Calculated properties

Formula, Space group, Theory, Zn-3d N(E_F) per eV per Zn atom, In-5s N(E_F) per eV per In atom, In-5p N(E_F) per eV per In atom, As-4s N(E_F) per eV per As atom, As-4p N(E_F) per eV per As atom
As2InZn2, P-3m1, r²SCAN, 0.007, 0.37, 0.058, 0.013, 0.25